DFT results

Pt$_{3}$Bi$_{2}$Sb in No. 63
functional: PBEsol
V/N: 22 Å³ per atom

ZrRuB in No. 189
functional: r2SCAN
V/N: 13 Å³ per atom